With r2SCAN+DMFT at 600 K with a fixed double counting, paramagnetic, we obtain for Mn2AlC (manganese aluminum carbide) (R-3m) (double counting: fixed, bands: r2scan, kelvin: 600) a PM-state E_gap (DMFT) of 0.0 eV, a maximum persistent local magnetic moment along one axis in the paramagnetic state (DMFT) of 0.80 μ_B and a largest equal-time local moment ⟨m_z²⟩^(1/2) from dynamical mean-field theory (DMFT) of 2.11 μ_B.